Ca5Zn3 [I4/mcm]
functional: DFT-r2SCAN
axial strain ε<sub>a</sub> (%) at a volume strain of 1%: 0.28
percent change in lattice parameter c per 1% change in volume: 0.44